Simulation summary

GGA-PBE run on cubic InBTeF4(110) surface (F-43m, No. 216), 5.4 Å film (remark: doubtful: the cells may differ in a second way, such as a distortion that only some of them made, so their differences needn't come from the stated change) finished: electron affinity = 7.11 eV
RPBE run on zircon-type ScPO4 (I41/amd), (110) surface, 7.0 Å film finished: electron affinity = 3.45 eV
GGA-PBE run on TiSiO4 (Cmmm), (010) surface, 6.2 Å film finished: electron affinity = 6.21 eV
SCAN run on monoclinic RbAuI3 (rubidium gold iodide) (C2/m, No. 12), (010) surface plane, 11.8 Å film finished: electron affinity = 5.04 eV
r²SCAN run on indium monoselenide, 2D slab finished: electron affinity = 3.61 eV
GGA-PBEsol run on rhombohedral CoAlO3 (cobalt aluminum oxide) (R-3, No. 148), (0001) surface plane, 8.6 Å film finished: electron affinity = 5.56 eV
PBE+D3(BJ) run on gamma-gallium selenide, 2D slab, 3 layers (remark: doubtful) finished: electron affinity = 4.06 eV; vs expt.: GaSe (phase not stated): electron affinity = 3.35 eV
GGA-PBE run on orthorhombic HZO(100) surface (Pmmn, No. 59), 3.6 Å film finished: electron affinity = 2.50 eV
GGA-PBE run on YScInN3 (yttrium scandium indium nitride), (010) thin film, about 7 Å thick (on the ordered crystal's own axes), with Ga for the outermost Y finished: electron affinity = 4.26 eV
optB88-vdW run on alpha-molybdenum(VI) oxide (Pnma, No. 62), 2D slab, 2 layers finished: electron affinity = 6.98 eV; vs expt.: MoO3 (Pnma): electron affinity = 6.4 eV
PBEsol+D3(BJ) run on monoclinic indium monosulfide (C2/m, No. 12), 2D slab, 2 layers finished: electron affinity = 3.92 eV
SCAN run on PbSnS3, sheet (remark: doubtful) finished: electron affinity = 6.58 eV
GGA-PBEsol run on orthorhombic GeSi5(100) surface (Imm2, No. 44), 7.8 Å film, hydrogen-capped finished: electron affinity = 3.59 eV
GGA-PBE run on orthorhombic calcium magnesium silicide(001) surface (Pnma, No. 62), 8.2 Å film finished: electron affinity = 2.47 eV
PBE0@PBE run on CuPt-ordered InGaP2(11-20) surface (R3m, No. 160), 6.1 Å film finished: electron affinity = 4.17 eV
DFT-LDA run on monoclinic Ga2Al2P3As(010) surface (Cm, No. 8), 9.8 Å film finished: electron affinity = 4.69 eV
rev-vdW-DF2 run on orthorhombic SnSi2 (tin silicide) (Imma, No. 74), (110) surface plane, 5.8 Å film, hydrogen-capped finished: electron affinity = 2.96 eV
DFT-LDA run on 3R-molybdenum disulphide, 2D slab, 3 layers (remark: doubtful) finished: electron affinity = 4.30 eV; vs expt.: MoS2 (P63/mmc): electron affinity = 4 eV
DFT-LDA run on SnSiS2Se2, 2D slab (remark: doubtful) finished: electron affinity = 6.02 eV
GGA-PBEsol run on monoclinic Bi2Sb2SeTe5(010) surface (Cm, No. 8), 8.6 Å film finished: electron affinity = 4.18 eV
r²SCAN run on Cr2O2BrCl, 2D slab finished: electron affinity = 4.71 eV
LAK run on rhombohedral InAlN2 (indium aluminum nitride) (R3m, No. 160), (11-20) surface plane, 8.3 Å film finished: electron affinity = 4.05 eV
HSE run on SnGeO4 (P-421m), (001) surface, 12.2 Å film finished: electron affinity = 5.40 eV
GGA-PBE run on wurtzite InN (P63mc), (11-20) surface, 5.3 Å film finished: electron affinity = 4.82 eV; vs expt.: InN (P63mc): electron affinity = 5.8 eV
PBEsol+D3 run on monoclinic HgZn5Te6 (mercury zinc telluride) (Cm, No. 8), (010) surface plane, 19.5 Å film finished: electron affinity = 3.84 eV
PBE+D3(BJ) run on rhombohedral TlGaSeTe (R3m, No. 160), 2D slab, 2 layers (remark: doubtful) finished: electron affinity = 5.54 eV
HSE run on cesium hexabromoplatinate, (110) thin film, about 8 Å thick, with F for the outermost Br finished: electron affinity = 3.90 eV
GGA-PBE run on GaAl3N3P (P3m1), (11-20) surface, 8.2 Å film finished: electron affinity = 3.53 eV
HSEsol run on AlPS4 (I-4), (100) surface, 8.3 Å film finished: electron affinity = 4.14 eV
GGA-PBE run on rhombohedral Hg5SSe2Te2(11-20) surface (R3m, No. 160), 9.0 Å film finished: electron affinity = 4.57 eV
rSCAN run on trigonal Sc3C2F(11-20) surface (P-3m1, No. 164), 6.6 Å film finished: electron affinity = 2.46 eV
DFT-LDA run on α-cristobalite silica(101) surface (P4_12_12, No. 92), 8.0 Å film finished: electron affinity = 3.54 eV; vs expt.: SiO2 (amorphous): electron affinity = 0.9 eV (298 K)